DFT results

m-HfO₂ (001) slab in vacuum (P21/c, 4 cation layers), in-plane lattice constants optimized, areas taken before relaxation, unpassivated
functional: r2SCAN+rVV10
remark: not checked against measurements; the film left that phase as it relaxed, and what it became depends on the search
slab energy in excess of the bulk crystal divided by the total area of both surfaces: 1.402 J m⁻²
E − E(bulk monoclinic P21/c): 576.6 meV per cation
absolute difference in E_vac between the top and bottom surfaces: 0.00 eV